| Formula | Space group | Case | Functional | VBM depth below vacuum [eV] |
|---|---|---|---|---|
| YSeH | P-6m2, hexagonal | (11-20) surface plane, 9.5 Å film | DFT-PBEsol | 4.75 |